Simulation summary

Formula & Case & Theory & Remark & Result \\
\hline
H out-diffusion at the Ru(101̄0) surface & most weakly bound atom of a 10.1 atoms/nm² H adlayer (7 per cell), the rest remaining adsorbed, from its most stable site at a depth of 2.15–4.3 Å to its most stable subsurface site within 2.15 Å of the surface & rev-vdW-DF2 & not checked against measurements; the saddle leads to a state with another adatom moved & overall activation barrier Ea (not ZPE-corrected) 0.74 eV; change in the energy barrier on including zero-point energy 0.05 eV; prefactor of the rate constant at 300 °C 8.8e+12 s⁻¹ \\
silylated a-SiO₂ (OSiMe3: 2.1 nm⁻², OH: 2.1 nm⁻²) & etch step (*O)3Si(OH) + HF(g) + H2O(g) → (*O)2SiF(OH) + *OH + H2O(g) (HF breaking the Si-O back bond, with H2O as the proton's relay), Si center with Si-O distances of 1.60, 1.61, 1.62 and 1.65 Å before reaction, 1.61 Å bond cleaved, 1.45 nm² simulation cell & HSE06-D3(BJ)//r2SCAN+rVV10 with a CCSD(T) cluster correction & r2SCAN+rVV10 missed its lab check on barriers; a better way to the gas may need less; a higher saddle may lie on the way; a lower path may exist; one patch of a glass that a learned potential made; one site of one small amorphous model & overall energy barrier (largest increase from any state to a subsequent one, including desorption) 1.86 eV \\
hydroxylated α-Al2O3(0001), with 15.3 bridging OH per nm² & reaction O-H* + MnCp2 → O-Mn(C5H5)* + CpH (first ligand exchange), 1.37 nm² cell & HSE06-D3(BJ)//r2SCAN+rVV10 & r2SCAN+rVV10 missed its lab check on barriers; a higher saddle may lie on the way; a spin crossing wasn't calculated; the path ends above the lowest product, and the step's own rise may be far lower; the saddle covers only a later part of the step & overall energy barrier including desorption (largest rise from any state to a later one) 0.72 eV \\
oxygen ingress at the Ni/Si-terminated (010) face of NiSi & lattice setting b < a < c, 1.7 × 10¹⁴ O atoms/cm², initial state the most stable site at depth ≤ 2.15 Å, final state the most stable site at depth 2.15–4.3 Å & r2SCAN+rVV10 on rescaled rev-vdW-DF2 geometries & not checked against measurements; the saddle leads to a state with a displaced host atom & overall activation barrier Ea (not ZPE-corrected) 0.59 eV \\
hydroxylated m-HfO₂(1̄11) slab carrying 2.3 terminal OH and 2.3 bridging OH groups per square nanometre & reaction OH* + HCOOH → O2CH* + H2O (surface group's replacement), in-plane supercell area of 1.31 nm² & RPBE//r2SCAN+rVV10 & not checked against measurements; no saddle was found & overall energy barrier including desorption (largest rise from any state to a subsequent one) 0.55 eV \\
hydroxylated ZnO(101̄0) (wurtzite) with 3.0 terminal OH, 3.0 bridging OH and 3.0 H₂O per square nanometre & reaction O-H* + SiCl4 → O-SiCl3* + HCl (first ligand exchange), A = 1.34 nm² per surface cell & RPBE//r2SCAN+rVV10 & r2SCAN+rVV10 missed its lab check on barriers; a barrierless path may exist; a higher saddle may lie on the way; a lower path may exist; a surface atom is also pulled from its site; the path ends above the lowest product, and the step's own rise may be far lower; the saddle covers only part of the step & overall energy barrier including desorption (largest rise from any state to a later one) 2.02 eV \\
(101̄0) face of beta-Si₃N₄ carrying 4.5 NH₂ and 4.5 NH groups per square nanometer & etch step (*N)3Si(NH2) + HF(g) + H2O(g) → (*N)3SiF + H2O(g) + NH3(g) (HF replacing NH2, with H2O as the proton's relay), simulation cell of 1.32 nm² & HSE06-D3(BJ)//r2SCAN+rVV10 & r2SCAN+rVV10 missed its lab check on barriers; a better way to the gas may need less & overall energy barrier (largest increase from any state to a subsequent one, including desorption) 1.05 eV \\
2×1-reconstructed Si(100) with each dimer atom terminated by one H & reaction Si-H* + Ni(acac)2 → Si-Ni(acac)* + Hacac (ligand exchange on a hydrogen-ended surface), A = 1.18 nm² per surface cell & RPBE//r2SCAN+rVV10 & not checked against measurements & overall energy barrier including desorption (largest rise from any state to a later one) 1.88 eV \\